Compound; Symmetry; System; Functional; Remark; Result
rutile TiO2 with 1 Al for Ti and 1 interstitial H in 8 formula units; -; lowest arrangement found, (110) film clamped to the lattice of IrO2, space group P1; r2SCAN+rVV10; not checked against measurements; "mean bond length of Al 1.933 Å; shortest bond of Al 1.877 Å; effective coordination number of Al 5.9; largest displacement of Al from its ideal site 0.04 Å; mean bond length of Ti 1.931 Å; shortest bond of Ti 1.806 Å"
Ga₂O₃ in the amorphous state; -; "O atom (bonded to 3 Ga; 3.96 Å from the defect) at interstitial H (charge -1; as H on metal; nearest metals Ga at 1.6 Å, Ga at 2.0 Å, Ga at 2.7 Å, Ga at 2.8 Å and Ga at 3.2 Å)"; HSE06 on r2SCAN geometries; "such values missed their lab check; a learned potential made the glass; usually not the lowest form at this charge"; quadrupole coupling C_Q of ¹⁷O 4.98 MHz
the gas-phase protolysis TaCl5 + N2H4 → Ta(NH2NH)Cl4 + HCl; -; -; ωB97M-V//ωB97X-D3(BJ); this method missed its lab check on transition metals' reaction enthalpies; "reaction enthalpy at 298 K -27.7 kJ/mol; Gibbs energy of reaction at 100 °C and 1 bar -19.6 kJ/mol; Gibbs energy of reaction at 200 °C and 1 bar -17.8 kJ/mol; Gibbs energy of reaction at 300 °C and 1 bar -16.3 kJ/mol; Gibbs energy of reaction at 400 °C and 1 bar -14.9 kJ/mol"
non-crystalline In–Ga–Zn oxide with [In]:[Ga]:[Zn] = 3:1:2; -; "O atom (bonded to 1 In and 2 Zn; 3.09 Å from the defect) at an O vacancy holding two H (charge +2; as one H on metal and a hydroxyl; the missing O was bonded to 2 In and 1 Ga; nearest metals In at 2.1 Å, In at 2.4 Å, Ga at 2.4 Å, Ga at 3.2 Å and Zn at 3.5 Å)"; LAK on r2SCAN geometries; "such values missed their lab check; a learned potential made the glass"; quadrupole coupling C_Q of ¹⁷O 2.77 MHz
polar Pca2₁ phase of ZrO₂ with 25 cat.% Ce; -; zero stress, single Zr₂₄Ce₈O₆₄ SQS, homogeneous polarization switching via the tetragonal phase; r2SCAN+rVV10; "not checked against measurements; the polar phase is strongly distorted; the path passes a structure below both polar states"; switching barrier 2.8 meV per formula unit
wurtzite gallium(III) nitride; -; Rhᵢ, total magnetic moment 2 μB for q = +1 and 1 μB for q = 0; DD-r2SCAN; -; "mass-weighted displacement ΔQ between the charge states (+1/0) 11.34 amu^½ Å; largest displacement of an atom between the charge states (+1/0) 0.94 Å"
indium(III) nitride; P6₃mc; inversion domain boundary of the type IDB* on (10-10), p = 2×10²⁰ cm⁻³; LDA on r2SCAN geometries; not checked against measurements; fault energy 227 mJ/m²
Si adsorbed on Al/Ir-terminated IrAl(110); -; 2.0 Si/nm², most stable site; rev-vdW-DF2; -; "vibrational frequency of Si in the fixed host (lowest of three modes) 132 cm⁻¹; vibrational frequency of Si in the fixed host (middle of three modes) 228 cm⁻¹; vibrational frequency of Si in the fixed host (highest of three modes) 323 cm⁻¹"
bare Co(0001) surface; -; tetrakis(dimethylamido)zirconium adsorbed, 0.84 nm² supercell, gas pressure 10 Pa; transition-state theory on rev-vdW-DF2//r2SCAN+rVV10; "this method missed its lab check on desorption; crowded by its periodic images"; log10 of the equilibrium fractional coverage by the intact molecule, ignoring reactions (250 °C) 0.0
an O vacancy near the interface of amorphous Al2O3 on amorphous InGa3Zn2O8; -; 0.8 Å into the amorphous InGa3Zn2O8 from interface 2, total charge 0, reaction: the O vacancy + H2 → 2 H on its cations; HISS + transition-state theory with a kT/h prefactor; "one path at one site in one model; not checked against measurements"; "log10 of the zero-point-corrected reverse rate per second (at 125 °C) -7.0; log10 of the zero-point-corrected reverse rate per second (at 400 °C) 1.4"
monoclinic hafnium dioxide; -; Te_O, O site with Hf coordination number 3 and average bond distance 2.08 Å, supercell moment 1 μB for charge +3, 0 μB for charge +2, metastable atomic arrangement for charge +3; HISS; "it has rearranged away from the named sites; one charge is never the lowest (negative U)"; "mass-weighted displacement ΔQ between the charge states (+3/+2) 2.47 amu^½ Å; largest displacement of an atom between the charge states (+3/+2) 0.26 Å"
amorphous In-Ga-Zn oxide (In:Ga:Zn = 2:1:1); -; "Ga atom (bonded to 4 O; to 5 O without the defect; 3.64 Å from the defect) at interstitial H (charge -1; as a hydroxyl; nearest metals Ga at 2.4 Å, Ga at 2.7 Å, In at 2.7 Å, Ga at 2.8 Å and Ga at 3.1 Å)"; r2SCAN meta-GGA; "not checked against measurements; a learned potential made the glass; the structure isn't a minimum in HSE06; it may ionize in a larger cell; metals trap two of the electrons, and in HSE06 such forms are almost never as stable as charge +1; without the cell's charged background, about 0.2 eV higher per unit of positive charge; with the core hole its sign may differ"; "initial-state Ga 1s binding-energy shift (relative to its element's mean in the defect-free film) 0.40 eV; initial-state Ga 1s binding-energy shift (relative to the same atom without the defect) 0.43 eV"
monoclinic HfO2(010) between TiN(001) electrodes; -; "Ti atom (bonded to 1 O at 2.07 Å and 5 N at 2.08 to 2.14 Å; bonded to the added O; in the electrode's outer plane) at interstitial O (2.1 Å into the monoclinic HfO2(010) from the electrode's outer plane) in a stack"; LAK ΔSCF on r2SCAN geometries; "atoms' shifts narrowly missed their lab check; one small model of the interface; the stack has a lower, rebuilt form; includes a wider rearrangement of the stack; atoms move off their sites"; core-level Ti 2p binding-energy shift (relative to the same atom without the defect) 0.23 eV
amorphous Al₂O₃ with 7.2 OH per 100 Å² of surface; -; "reaction O-H* + AlMe3 → O-AlMe2* + CH4 (AlMe3 = trimethylaluminium) at a full inhibitor layer of aniline (bound by aniline + OH* → C6H6N* + H2O; 4.5 per nm²), 1.11 nm² supercell, gas pressure 10 Pa"; transition-state theory on ωB97M-V//r2SCAN+rVV10; "not checked against measurements; one patch of a glass that a learned potential made; the slab has a lower form; with estimated vibrations"; "log10 of the net rate per site in s⁻¹, ignoring competing reactions (150 °C) -8.7; log10 of the net rate per site in s⁻¹, ignoring competing reactions (250 °C) -7.7; log10 of the net rate per site in s⁻¹, ignoring competing reactions (350 °C) -7.0"
amorphous SiC:H with a hydrogen content of 42 at.% (simulation cell Si₄₀C₄₄H₆₀); -; reaction Si-CH3 + H2 → Si-H + CH4 of one molecule with one Si-CH3 bond, at one 1.88 Å bond picked as typical, with the attacked Si bonded to 4 C, and the leaving C to 3 H and 1 Si at angles of 109°, 112° and 113° to the bond, at the transition state; r2SCAN+rVV10; "the glass is a bond-switching model; other bonds change too"; "Bader charge of the attacked Si 2.70 e; Bader charge of the leaving C -0.50 e; Bader charge of the molecule's attacking H -0.55 e; Bader charge of the transferred H 0.10 e"
phosphosilicate glass with one P to eight Si (modelled as Si32P4O74); -; one HCl molecule, at one cell's lowest site, centred 2.68 Å from the nearest atom of the undisturbed glass, closest contact H to O 1.59 Å; r2SCAN on r2SCAN+rVV10 geometries; "not checked against measurements; the glass is a bond-switching model; for the intact gas, which may also react with the glass"; solution energy (from the free gas, negative if bound) -0.10 eV
aqueous Zr-O scission with NH₃ as the etching species (Zr(OH)₃-OZr(OH)₃ cluster for ZrO₂); -; 3 extra explicit H2O, [etchant] = 1 M, incoming ligand coordinates to the metal first; r2SCAN-D4/SMD//B3LYP-D4; "this method missed its lab check; includes the metal's uptake of water; the metal may hold too few waters; forms with a further bridge, which can be much lower, were left out"; "Gibbs energy of the reactant complex relative to the separated reactants (25 °C) -56.5 kJ/mol; Gibbs energy of the first transition state relative to the separated reactants (Zr-N forms, 25 °C) -38.4 kJ/mol; Gibbs energy of the intermediate relative to the separated reactants (with the bond whole and a new group other than water on the metal, 25 °C) -85.7 kJ/mol; Gibbs energy of the second transition state relative to the separated reactants (Zr-O breaks, 25 °C) -26.2 kJ/mol; Gibbs energy of the product complex relative to the separated reactants (25 °C) -41.4 kJ/mol"
bare Cu(111); -; "reaction HfCp(NMe2)3 → Hf(C5H5)(NMe2)2* + NMe2* (HfCp(NMe2)3 = (cyclopentadienyl)tris(dimethylamido)hafnium) at a full inhibitor layer of pyrrole (bound by pyrrole → C4H4N* + ½ H2; 4.0 per nm²), 1.48 nm² cell"; r2SCAN+rVV10; "an unconfirmed saddle; the inhibitors move aside, over an unknown barrier"; "Bader charge of the reacting Hf atom at the transition state 2.39 e; Bader charge of the reacting N atom at the transition state -1.13 e"
aluminum nitride; P6₃mc; ordered alloy with C on 1 of 8 N sites, wurtzite structure, neutral Al8N7C cell of symmetry Cm; r2SCAN meta-GGA; -; "mean lattice constant a (of the host's cell) 3.128 Å; mean lattice constant c (of the host's cell) 4.989 Å; mean cell angle α (of the host's cell) 91.19 degrees; mean cell angle β (of the host's cell) 88.81 degrees; mean cell angle γ (of the host's cell) 119.43 degrees; magnetic moment of C 0.37 μB"
Mo2N; I41/amd; free-standing 0.37 nm thick (101) film, 6 atomic layers, both faces Mo-terminated and cut 0.94 Å above the next Mo/N layer, 300 K, current along [1-1-1]; r2SCAN meta-GGA; "not checked against measurements; magnetic here, unlike the bulk, perhaps spuriously"; "ballistic conductance per width (Fermi level shifted by -0.2 eV) 4.54 G₀/nm; ballistic conductance per width (Fermi level shifted by -0.1 eV) 4.47 G₀/nm; ballistic conductance per width (Fermi level shifted by +0.1 eV) 3.52 G₀/nm; ballistic conductance per width (Fermi level shifted by +0.2 eV) 2.95 G₀/nm"
single Sr adatom on suspended graphene with a 555-777 divacancy (3 pentagons, 3 heptagons); -; -; RPBE on r2SCAN+rVV10 geometries; the same calculation in r2SCAN+rVV10 missed its lab check; "binding energy (at its deepest site, against the free atom, positive if bound) 2.24 eV; energy relative to the free atom (at the transition state for passing through) 7.17 eV; energy relative to an adatom on the pristine sheet (at its deepest site) -1.88 eV; energy relative to an adatom on the pristine sheet (at the transition state for passing through) 7.53 eV"
Σ51 (117)[1-10] symmetric tilt grain boundary in rock-salt HfN; -; -; r2SCAN meta-GGA; -; "shortest Hf-Hf distance 3.04 Å; shortest Hf-N distance 2.05 Å; shortest N-N distance 2.98 Å"
hydrogen interstitial defect in amorphous In-Ga-Zn oxide of metal composition In:Ga:Zn = 1:3:6; -; sample #8 (154 atoms), Fermi level at the CBM, relative to ½H₂; DD-PBE0; "a learned potential made the glass; the activation energy is too high, to judge by measurements"; lowest formation energy plus long-range migration barrier (charge +1) 0.88 eV
CH₂ on Al-terminated θ-CuAl₂(001) with 8.2 preadsorbed CH₃ per nm²; -; supercell area of 1.46 nm²; rev-vdW-DF2; "this method missed its lab check on clean surfaces; the surface itself rearranges; the layer rearranges into a higher form than its reference, and a lower one may exist"; "formation energy (against CH4(g) and H2(g)) 1.52 eV; change in adsorption energy from the clean surface (positive if weaker) 1.27 eV"